{"compound": "C2/c Ta2O5(100) on I-42d AgAlS2(103)", "method": "r2SCAN+rVV10", "ideal work of separation [J/m²]": 1.30, "minimum distance across the interface d_min [Å]": 1.76, "interfacial dipole shift [eV]": -1.44}
{"compound": "Y5Ti3N8", "space_group": "R-3m", "method": "r²SCAN", "theoretical density [g cm⁻³]": 5.84, "energy relative to competing phases [meV/atom]": 144, "cohesive energy Ec [eV per atom]": 6.37, "Fermi-level density of states [per eV per atom]": 0.29}
{"compound": "La₈PbGe₅", "space_group": "#82", "method": "r²SCAN", "net magnetic moment μ [μ_B/atom]": 0.00}
{"compound": "Na(110)–β-YF3-type YF₃(010) interface", "method": "r2SCAN+rVV10", "equilibrium interface separation deq [Å]": 2.23}
{"compound": "Pbam Y4C5(010) on P213 CoSi(100)", "method": "r2SCAN+rVV10", "ideal work of separation [J/m²]": 2.57, "minimum distance across the interface d_min [Å]": 1.98, "ΔΦ (Y₄C₅ relative to CoSi) [eV]": -1.46}
{"compound": "ZrCuSi₂", "space_group": "#129", "method": "r²SCAN", "elastic shear modulus [GPa]": 93, "Young's modulus [GPa]": 228}
{"compound": "Fm-3m Au(111) on I-4 ZnAl2Se4(001)", "method": "r2SCAN+rVV10", "minimum distance across the interface d_min [Å]": 2.44, "interfacial dipole shift [eV]": -0.732}
{"compound": "P4/mmm TiAl(101) on P63/mmc InGaO3(0001)", "method": "r2SCAN+rVV10", "remark": "this method failed a lab check: work of separation", "ideal work of separation [J/m²]": 3.22}
{"compound": "Cr₂AlC(101̄0) [P6₃/mmc] grown on TiC(100) [Fm3̄m]", "method": "r2SCAN+rVV10", "ideal work of separation [J/m²]": 1.80, "minimum distance across the interface d_min [Å]": 1.94, "ΔΦ (Cr₂AlC relative to TiC) [eV]": -0.187}
{"compound": "NaYS₂(0001) [R3̄m] grown on YPO₄(100) [I4₁/amd]", "method": "r2SCAN+rVV10", "ideal work of separation [J/m²]": 0.348, "minimum distance across the interface d_min [Å]": 2.31, "interfacial dipole shift [eV]": -0.572}
{"compound": "Pt(110) [Fm3̄m] grown on LaTaO₄(100) [P2₁/c]", "method": "r2SCAN+rVV10", "remark": "this method failed a lab check: work of separation", "ideal work of separation [J/m²]": 1.75}
{"compound": "GaSe(0001) [P6̄m2] grown on ScAlN₂(010) [Pmc2₁] [wurtzite (10-10)]", "method": "r2SCAN+rVV10 with HSE06 band edges", "band offset VBM(GaSe) − VBM(ScAlN₂) [eV]": -0.487, "band offset CBM(GaSe) − CBM(ScAlN₂) [eV]": -2.92}
{"compound": "Pt₂Ge(101̄0) [P6̄2m] grown on MgV₂O₆(001) [C2/m]", "method": "r2SCAN+rVV10", "remark": "this method failed a lab check: work of separation", "ideal work of separation [J/m²]": 0.643}
{"compound": "ZnTe(110) [F4̄3m] grown on Cu₂ZnSiS₄(010) [Pmn2₁]", "method": "r2SCAN+rVV10 with HSE06 band edges", "band offset VBM(ZnTe) − VBM(Cu₂ZnSiS₄) [eV]": 0.484, "band offset CBM(ZnTe) − CBM(Cu₂ZnSiS₄) [eV]": -0.182}
{"compound": "PtS(110) [P4₂/mmc] grown on SnO₂(100) [P4₂/mnm]", "method": "r2SCAN+rVV10", "ideal work of separation [J/m²]": 1.30, "minimum distance across the interface d_min [Å]": 2.11, "interfacial dipole shift [eV]": -0.629}
{"compound": "TiNiSn(110) [F4̄3m] contacted by Nb₃Ge(110) [Pm3̄n]", "method": "r2SCAN+rVV10 with HSE06 band edges", "remark": "this method failed a lab check: a barrier's change between two metals on one substrate", "φBn [eV]": 0.101, "φBp [eV]": 0.494}
{"compound": "Ba₂NF(0001) [R3̄m] contacted by NiGe(101) [Pnma]", "method": "r2SCAN+rVV10 with HSE06 band edges", "remark": "this method failed a lab check: a barrier's change between two metals on one substrate", "φBn [eV]": 1.25, "φBp [eV]": 0.589}
{"compound": "BaAg₂(011) [Imma] grown on InP(110) [F4̄3m]", "method": "r2SCAN+rVV10", "remark": "this method failed a lab check: work of separation", "ideal work of separation [J/m²]": 1.12}
{"compound": "Fm-3m Rb2S(111) on Fd-3m CoAl2O4(111)", "method": "r2SCAN+rVV10", "ideal work of separation [J/m²]": 1.29, "minimum distance across the interface d_min [Å]": 2.17, "interfacial dipole shift [eV]": -3.32}
{"compound": "IrTl/a-Al₂O₃", "method": "r2SCAN with HSE06 band edges", "remark": "a learned potential made the glass; doubtful", "φBp [eV]": 4.32}
{"compound": "MoO₃(100) [Pnma] grown on TlCl(100) [Pm3̄m]", "method": "r2SCAN+rVV10", "ideal work of separation [J/m²]": 0.266, "minimum distance across the interface d_min [Å]": 3.25, "interfacial dipole shift [eV]": 1.69}
{"compound": "1L-ZrS₃/1L-WSe₂", "method": "r2SCAN+rVV10 with HSE06 band edges", "band offset CBM(ZrS₃) − CBM(WSe₂) [eV]": -1.06}
{"compound": "junction between InGaSb (In content 43.75%) and In₀.₇₅Al₀.₂₅As₀.₄₃₇₅Sb₀.₅₆₂₅, (001) orientation, at the in-plane lattice constant of GaSb", "method": "HSE06+SOC", "band offset CBM(In₀.₇₅Al₀.₂₅As₀.₄₃₇₅Sb₀.₅₆₂₅) − CBM(In₀.₄₃₇₅Ga₀.₅₆₂₅Sb) [eV]": -0.190, "band offset VBM(In₀.₄₃₇₅Ga₀.₅₆₂₅Sb) − VBM(In₀.₇₅Al₀.₂₅As₀.₄₃₇₅Sb₀.₅₆₂₅) [eV]": 0.362, "theoretical band gap of In₀.₄₃₇₅Ga₀.₅₆₂₅Sb [eV]": 0.326, "theoretical band gap of In₀.₇₅Al₀.₂₅As₀.₄₃₇₅Sb₀.₅₆₂₅ [eV]": 0.497}
{"compound": "BaB₂Se₆(001) [Cmce] grown on Si₃Ge(112) [P4̄m2] [diamond structure (110)]", "method": "r2SCAN+rVV10 with HSE06 band edges", "band offset VBM(BaB₂Se₆) − VBM(Si₃Ge) [eV]": -0.561, "band offset CBM(BaB₂Se₆) − CBM(Si₃Ge) [eV]": 1.20}
{"compound": "BaMg₂P₂(0001) [P3̄m1] grown on GaP(111)B [F4̄3m], fit 2", "method": "r2SCAN+rVV10 with HSE06 band edges", "band offset VBM(BaMg₂P₂) − VBM(GaP) [eV]": -1.23, "band offset CBM(BaMg₂P₂) − CBM(GaP) [eV]": -1.68}
{"compound": "YScO₃(001) [Pnma] contacted by TmIn₃(110) [Pm3̄m], fit 2", "method": "r2SCAN+rVV10 with HSE06 band edges", "remark": "this method failed a lab check: a barrier's change between two metals on one substrate; 4f levels left out", "φBn [eV]": 2.40, "φBp [eV]": 3.90}
{"compound": "Ta₂B(101) [I4/mcm] grown on Sr₂Ta₂O₇(010) [Cmcm]", "method": "r2SCAN+rVV10", "remark": "this method failed a lab check: work of separation", "ideal work of separation [J/m²]": 2.28}
{"compound": "Pd(001) on Bi2O3(010) (bismite structure)", "method": "r2SCAN+rVV10", "remark": "this method failed a lab check: a work of adhesion's change between two substrates", "ideal work of separation [J/m²]": 1.12, "work of adhesion (lesser of the work of separation and twice the metal surface energy) [J/m²]": 1.12, "angle of contact [degrees]": 118}
{"compound": "TlBr(100) [Pm3̄m] contacted by ZrTe₃(001) [P2₁/m]", "method": "r2SCAN+rVV10 with HSE06 band edges", "remark": "this method failed a lab check: a barrier's change between two metals on one substrate", "φBn [eV]": 1.73, "φBp [eV]": 0.120}
{"compound": "La₂O₃(110) [Ia3̄] contacted by SrTl(110) [Pm3̄m]", "method": "r2SCAN+rVV10 with HSE06 band edges", "remark": "this method failed a lab check: a barrier's change between two metals on one substrate", "φBn [eV]": 0.890, "φBp [eV]": 4.02}
{"compound": "junction between β-(In₀.₁₂₅Ga₀.₈₇₅)₂O₃ and β-AlGaO₃, (010) orientation, at the in-plane lattice constant of β-Al₀.₂₅Ga₁.₇₅O₃", "method": "a dielectric-dependent hybrid+SOC", "remark": "this method failed a lab check: barrier for holes", "band offset VBM(β-(In0.125Ga0.875)2O3) − VBM(β-AlGaO3) [eV]": -0.0290}
{"compound": "CaO₂(001) [I4/mmm] contacted by SmRh(100) [Pm3̄m]", "method": "r2SCAN+rVV10 with HSE06 band edges", "remark": "this method failed a lab check: a barrier's change between two metals on one substrate; 4f levels left out", "φBn [eV]": 1.80, "φBp [eV]": 3.30}